{"formula": "beta-Ga2O3", "sg": "C2/m", "case": "Sb on Ga's site, charge +1, spin 1/2, on the Ga site with 6 O at a mean 2.00 Å, about Cs symmetry, nucleus: Ga with 4 O at 1.82 to 1.86 Å, 3.37 Å from the atom with the most spin, mean of 2 alike", "xc": "PBEsol on HSE06 geometries", "remark": "this charge is never the stable one", "quadrupole coupling eQVzz/h of ⁶⁹Ga [MHz]": 17.3, "net spin on the atom (in its Voronoi cell) [electrons]": 0.007}
{"formula": "wurtzite GaN", "sg": "P6₃mc", "case": "P-Ca pair (P(N)–Ca(Ga)), charge 0, spin 1/2, about C3v symmetry, nucleus: Ga with 3 N at 1.91 to 1.95 Å and 1 P at 2.23 Å, 2.23 Å from the atom with the most spin, mean of 3 alike", "xc": "PBEsol on HSE06 geometries", "quadrupole coupling eQVzz/h of ⁶⁹Ga [MHz]": 16.0, "net spin on the atom (in its Voronoi cell) [electrons]": 0.007}